DFT (r2SCAN) run on As_Si at the coincidence-site-lattice interface between Si-terminated NiSi₂(111) and N-terminated TiN(111), substitutional solute on the Si sublattice at 1.2 Å from the interfacial plane, 0.88 nm² per solute, 7:12 supercell matching, rotation 10.9°, in-plane strain in TiN of -2.8% and -2.8% (remark: not checked against measurements; an idealized interface, with no sites tried inside the TiN) finished: segregation energy from a substitutional site in bulk NiSi2 (negative if bound) = -0.42 eV